PBEsol, with the gap widened to HSE06's predicts that CuPt-type In0.5Ga0.5P (carriers: electrons) has an ion-clamped dielectric constant (E_g increased to the HSE06 value) of 9.4 and a total (electronic + ionic) dielectric constant with the gap shifted to that of HSE06 of 12.1.
PBEsol, with the gap widened to HSE06's predicts that BeAl2SiP4 (space group Pc) (carriers: holes) has an ion-clamped dielectric constant (E_g increased to the HSE06 value) of 8.0 and a total (electronic + ionic) dielectric constant with the gap shifted to that of HSE06 of 9.7.
PBEsol, with the gap widened to HSE06's predicts that RbCdCl3 (rubidium cadmium chloride) (space group No. 62) (carriers: electrons) has an ion-clamped dielectric constant (E_g increased to the HSE06 value) of 3.1 and a total (electronic + ionic) dielectric constant with the gap shifted to that of HSE06 of 10.6.
PBEsol, with the gap widened to HSE06's predicts that MoSe2 (molybdenum diselenide) (space group No. 160) (carriers: electrons) has an ion-clamped dielectric constant (E_g increased to the HSE06 value) of 13.2 and a total (electronic + ionic) dielectric constant with the gap shifted to that of HSE06 of 13.7.